DFT results

Calculations on La2Pr2O4Se3 (Amm2, orthorhombic) with HSE06 yield a cell volume per atom of 20.8 Å^3/atom. With r2SCAN, we obtain for In3Zr4N3 (R-3m, rhombohedral) a magnetic moment of 0.00 μ_B/atom. Calculations on AlIn3As4 (0.5 µm, 1e15 cm⁻³ doping) with VASP (PBE) yield a VBD of 10.7 V, a log₁₀ of the tunnelling current density Jt at the breakdown voltage of 5.91 A/cm², a threshold energy for electron-initiated impact ionization of 2.46 eV and a drift velocity of electrons at the breakdown electric field of 0.563 10⁷ cm/s. Calculations on TlPb2O2Br3 (C2/m) with r2SCAN+rVV10 yield a volumetric mass density of 7.45 g/cm^3, a decomposition energy (negative if stable) of 18 meV per atom and an atomization energy per atom of 3.33 eV atom⁻¹. With r2SCAN, we obtain for BaIr2B2 (I4/mmm, tetragonal) a formation energy per atom of -0.60 eV atom⁻¹. With rev-vdW-DF2, we obtain for Nb2CCl2 (R-3m) a formation energy per atom of -1.15 eV atom⁻¹. Calculations on the (10-11) surface of Ni2ZrAl (P63/mmc) (no spin) with r2SCAN yield a surface energy σ of 2.29 J/m2. Calculations on Ge incorporated in Si(001) at ε = −4% under Bi exposure with Δμ(Bi) = −0.48 eV with our DFT code (r2SCAN) yield a critical Δμ for surface clearing of -0.843 eV, a mean surface stress of -1.72 N/m, a distance to the nearest phase boundary of 0.082 eV and a segregation energy E_seg of -0.101 eV. With PET-MAD, by classical dynamics, we obtain for ScZrF7 (P21212) (element: F, temperature: 800, vacancies: 0) (remark: from simulated cells that differ widely) an Ea for F diffusion (perfect crystal, uMLIP-MD) of 0.45 eV. Calculations on Ca2Si3(131) (Cmcm, orthorhombic) with r2SCAN yield a surface energy σ of 0.69 J/m2. With r2SCAN, we obtain for K2ZrO2S (Cmcm, orthorhombic) a magnetic moment of 0.00 μ_B/atom. With a learned potential, on a structure that the potential relaxed and DFT didn't, we obtain for CsNaPd4Si4 (Amm2, orthorhombic) a volume after relaxation with a machine-learning interatomic potential instead of DFT of 20.80 Å^3/atom, a MLIP formation energy (MLIP-relaxed structure, no DFT relaxation) of -0.433 eV atom⁻¹ and an energy relative to competing phases from a machine-learning potential, on a geometry optimized with the potential but not with DFT of 70 meV per atom.